First-principles data

Crystal, Space group, System, Theory, Remark, Result
interstitial-type H defect near the interface of an orthorhombic HfO2(100) layer on non-crystalline SiO2, -, "2.8 Å deep in the amorphous SiO2 measured from interface #2, number of bonds: 1 to O for charge +1 e, 1 to Hf and 1 to Si for charge -1 e", TASK, one site in one model; its depth differs with its charge; the same calculation in HSE06 missed its lab check, transition level above valence band of orthorhombic HfO2 (+1/-1) 3.76 eV
a single Fe adatom at a B step (with a triangular microfacet) of Ti(0001), -, -, transition-state theory on PBEsol, "the same calculation in r2SCAN+rVV10 missed its lab check on barriers; the adatom is metastable, as it's lower once it enters or rearranges the surface; a lower route may have been missed; functionals disagree on its spin; the prefactor is assumed, and may be tenfold off", rate per path of hopping along the step's foot (25 °C) 2.8e+08 s⁻¹; rate per path of hopping along the step's foot (100 °C) 1.7e+09 s⁻¹; rate per path of hopping along the step's foot (250 °C) 1.4e+10 s⁻¹; rate per path of hopping along the step's foot (400 °C) 4.6e+10 s⁻¹
clean Si(100)-p(2×2) asymmetric-dimer surface after addition of 8.5 F/nm², -, "one impact of a neutral 25 eV Ar atom, impinging normally, impact parameters 0.78 Å (F, 1.4 Å above the top) and 0.24 Å (Si, 0.1 Å below the top), slab 0 K, at the peak-force instant for the projectile", RPBE on r2SCAN geometries, "not checked against measurements; one trajectory, not a mean", potential energy (relative to the slab at rest and the projectile far away) 7.71 eV
amorphous In-Zn-O with In:Zn = 1:2, -, "O atom (bonded to 3 Zn; 3.12 Å from the defect) at interstitial H (charge -1; as H on metal; nearest metals Zn at 1.6 Å, Zn at 1.7 Å, Zn at 3.2 Å, Zn at 3.2 Å and Zn at 3.2 Å)", r²SCAN, such values missed their lab check; a learned potential made the glass; usually not the lowest form at this charge, quadrupole coupling C_Q of ¹⁷O 2.77 MHz; field-gradient asymmetry η 0.68
gaseous YCl2(OtBu), -, name: (tert-butoxo)dichloroyttrium, binary-encounter-Bethe (BEB) theory on Hartree-Fock orbitals with an ωB97M-V threshold, not checked against measurements, total electron-impact ionization cross section at 12 eV 0.215 Å²; total electron-impact ionization cross section at 15 eV 2.43 Å²; total electron-impact ionization cross section at 20 eV 7.41 Å²; total electron-impact ionization cross section at 30 eV 14.3 Å²; total electron-impact ionization cross section at 50 eV 20.3 Å²; total electron-impact ionization cross section at 70 eV 21.6 Å²
"P42/nmc ZrO2 containing 3.12 cation% Mg, compensating O vacancies on 1.56% and further uncompensated O vacancies on 1.56% of the O sites", -, "fully relaxed, single Zr31MgO62 SQS", r2SCAN+rVV10, -, effective coordination number of Mg 5.2; mean bond length of Mg 2.101 Å; effective coordination number of Zr 6.6; mean bond length of Zr 2.153 Å; effective coordination number of O 3.4; mean bond length of O 2.152 Å
amorphous In-Ga-O with In:Ga = 1:2, -, "Ga atom (bonded to 5 O; 2.62 Å from the defect) at an O vacancy with one H 3.6 Å away (charge -1; as H on metal; the missing O was bonded to 1 In and 2 Ga; the metals nearest to the vacant site are In at 1.5 Å, Ga at 1.7 Å, In at 2.5 Å, Ga at 3.0 Å and Ga at 3.3 Å)", LAK on r2SCAN geometries, "such values missed their lab check; a learned potential made the glass; metals trap two of the electrons, and in HSE06 such forms are almost never as stable as charge +1; the sign means little, as η is near 1", quadrupole coupling C_Q of ⁷¹Ga 22.5 MHz
amorphous Ga-Zn-O with Ga:Zn = 1:5, -, "Zn atom (bonded to 4 O; 3.39 Å from the defect) at an O vacancy (charge 0; the missing O was bonded to 2 Ga and 1 Zn; nearest metals Ga at 1.5 Å, Ga at 1.5 Å, Zn at 2.1 Å, Zn at 3.0 Å and Zn at 3.4 Å)", LAK on r2SCAN geometries, "such values missed their lab check; a learned potential made the glass; the sign means little, as η is near 1", quadrupole coupling C_Q of ⁶⁷Zn 17.8 MHz
bare wurtzite ZnO(10-10), -, "reaction Sn(NMe2)4 → Sn(NMe2)3* + NMe2* (dissociative adsorption), 1.34 nm² cell", rev-vdW-DF2//r2SCAN+rVV10, r2SCAN+rVV10 missed its lab check on barriers; a lower path may exist; crowded by its periodic images; the saddle may be that of another motion, activation barrier (from the adsorbed state) 1.40 eV; transition-state energy (relative to the separated reactants) -1.64 eV
hydrolytic Si–N scission mediated by aqueous NH3 in a Si(NHSiH3)(NH2)2-NHSiH3 cluster representing silicon nitride, -, "explicit solvation by 3 further H2O, 1 mol dm⁻³ etchant, by an associative mechanism", r2SCAN-D4/SMD//B3LYP-D4, this method missed its lab check; the change with temperature is unreliable; ωB97M-V's Si-N barriers are far below those from measured etch rates, "log10 of the Eyring rate per bond in s⁻¹ (80 °C, 1 mol/L of etchant) 3.0"
polar Pca2₁ phase of ZrO2 with 6.25 cat.% Ba and compensating vacancies on 3.12% of O sites, -, "epitaxial constraint: polar phase (111), biaxial strain +2%, orientation of lowest energy for this phase, 1 SQS, Zr30Ba2O62", HSE06 on r2SCAN+rVV10 geometries, not checked against measurements; the best-oriented polar phase is strongly distorted, theoretical band gap (counting any defect levels) 5.21 eV
Mo3Al, "Pm-3n, no. 223", "freestanding 1.18 nm thick membrane with (100) surface orientation, made, 9 atomic layers thick, with two Al/Mo-terminated surfaces", PBEsol + non-self-consistent spin-orbit coupling on rescaled r2SCAN geometries, -, density of states at the Fermi level 0.747 states/(eV atom)
amorphous In-Zn-O with In:Zn = 5:1, -, "Zn atom (neighbours O at 1.91, 1.97, 1.97 and 2.01 Å; nearest metal In at 3.01 Å), quenched sample no. 5, free of defects", r²SCAN, not checked against measurements; a learned potential made the glass, initial-state Zn 1s binding-energy shift (relative to its element's mean in the defect-free film) -0.12 eV
dissociation of adsorbed Si3H8 into adsorbed SiH3SiH2 and SiH3 on Ni/Si-terminated NiSi(010) (lattice parameters b < a < c), -, -, harmonic transition-state theory on optB88-vdW//rev-vdW-DF2, the same calculation in rev-vdW-DF2 missed its lab check on barriers; a pose with a barely broken bond is lower, "log10 of the backward rate constant in s⁻¹ (300 °C, per site at unit coverages) -1.6"
HfZrO4, Pc, "W on Hf's site, polar orthorhombic phase, Hf and Zr in alternate (001) planes, charge -2, spin 1, about C1 symmetry, nucleus: Zr with 7 O at 2.06 to 2.33 Å and 1 W at 2.87 Å, 2.87 Å from the atom with the most spin", HSE06, hardly checked against measurements for such a metal; this charge is never the stable one; the isotropic part is numerically unsure by about 3 MHz; the isotropic part lacks core polarization, isotropic ⁹¹Zr hyperfine coupling a 0.42 MHz
interstitial O in amorphous In-Ga oxide (In:Ga = 1:1), -, "at a site where it rests at charge 0 as a peroxide ion, with O bonded to In at 2.26 Å, In at 2.31 Å, In at 2.41 Å, and O bonded to In at 2.16 Å, In at 2.30 Å", HSE06, "a learned potential made the glass; not checked against measurements, and a related check on crystals missed; a single hole may be bound too weakly; one site in one model; a lower form of another sort isn't counted", transition level below conduction band (0/-1) 0.63 eV; transition level below conduction band (-1/-2) 1.56 eV; transition level above valence band (0/-1) 1.93 eV; transition level above valence band (-1/-2) 0.99 eV
"hydroxylated monoclinic HfO2(-111), with 2.3 terminal OH, 2.3 bridging OH and 2.3 H2O per nm²", -, "reaction O-H* + BCl3 → O-BCl2* + HCl (first ligand exchange), 1.31 nm² cell", HSE06-D3(BJ)//r2SCAN+rVV10, other bonds change too, theoretical gap of the thin slab with its surface states (at the transition state) 5.49 eV
Mo-site Hf in the Mo(110)/a-Al2O3/Mo(110) junction enriched in O by 6.2 atoms/nm², -, "in the electrode's outer plane at interface 1, at a site bonded to 6 Mo + 3 O, 8.9×10¹³ per cm²", LAK, one site in one model, Bader charge of the Hf atom 1.93 e
otherwise clean Si0.25Ge0.75(001)-2×1, -, "band of the bend of SiH bonded to two Ge and Si (4 modes per cell) at the reacting site before the step H* + H* → H2(g) (at the two atoms of one dimer (Si-H and Si-H)), simulation cell of 2.5 nm²", r2SCAN+rVV10, -, harmonic wavenumber of the band's lowest mode 591 cm-1; harmonic wavenumber of the band's highest mode 623 cm-1
4H-SiC, "P6_3mc, no. 186", "defect pair of a Ti atom occupying a Si lattice site and a Be atom occupying a Si lattice site, 4H polytype, charge 0, spin 1, on the hexagonal site of Si and the quasi-cubic site of Si, about Cs symmetry, nucleus: Si with 4 C at 1.87 to 1.90 Å, 1.87 Å from the atom with the most spin, mean of 2 alike", DD-PBE0 on HSE06 geometries, -, net spin on the atom (in its Voronoi cell) 0.010 electrons
short-circuited Ru(0001)/HfO2(001)/Ru(0001) capacitor with a polar Pca2_1 film, -, "8 cation planes thick, hcp Ru strained to fit the film, abrupt single-domain model, polarization counted from cubic fluorite, polarized from bottom to top, with one O moved from the film's outermost layer into the electrode at the top interface, one per 79 Å², neutral cell, planes counted from the interface that the polarization points away from", r2SCAN+rVV10, not checked against measurements; the electrode is strained by up to 6.4%, mean cation Bader charge in cation plane 1 2.56 e; mean cation Bader charge in cation plane 2 2.66 e; mean cation Bader charge in cation plane 3 2.66 e; mean cation Bader charge in cation plane 4 2.66 e; mean cation Bader charge in cation plane 5 2.66 e; mean cation Bader charge in cation plane 6 2.66 e
α-cristobalite SiO2(101) with a single-silanol density of 4.9 nm⁻², -, "reaction O-AlMe(OiPr)* + OH → O-AlMe(OCMe2)* + H2O (hydrogen abstraction by a radical; following O-H* + AlMe2(OiPr) → O-AlMe(OiPr)* + CH4; the grafted Al is bonded to one O and one OH of the surface), simulation cell of area 1.63 nm²", r2SCAN+rVV10, -, "change in the cell's outward dipole (after the step, with any gaseous product gone, from the surface before the step) -0.06 e Å"
short-circuited Mo(110)/HfO2(001)/Mo(110) capacitor with a polar Pca2_1 film, -, "8 cation planes thick, bcc Mo strained to fit the film, abrupt single-domain model, polarization counted from cubic fluorite, with 1 O added for each outermost cation at its top interface, at the bottom electrode", PBEsol with a finer k-mesh on r2SCAN+rVV10 geometries, the same calculation in r2SCAN+rVV10 missed its lab check; includes any change in the interface's bonding, change in the electron barrier on polarization switching (pointing away from the electrode minus toward it) -0.47 eV
gaseous GaF3(NCMe), -, name: (acetonitrile)trifluorogallium, binary-encounter-Bethe (BEB) theory on G0W0 levels//ωB97X-D3(BJ), not checked against measurements, "electron-impact ionization rate coefficient (Maxwellian electrons, kT = 2 eV) 5.5e-17 m³/s; electron-impact ionization rate coefficient (Maxwellian electrons, kT = 3 eV) 8e-16 m³/s; electron-impact ionization rate coefficient (Maxwellian electrons, kT = 5 eV) 8.1e-15 m³/s; electron-impact ionization rate coefficient (Maxwellian electrons, kT = 10 eV) 5.8e-14 m³/s"